* amorphous Ga2O3, O atom (bonded to 3 Ga; 3.84 Å from the defect) at interstitial H (charge +1; as a hydroxyl; nearest metals Ga at 2.4 Å, Ga at 2.4 Å, Ga at 2.6 Å, Ga at 2.7 Å and Ga at 3.4 Å): HSE06 on r2SCAN geometries (remark: such values missed their lab check; a learned potential made the glass) ¹⁷O quadrupolar coupling constant C_Q 6.20 MHz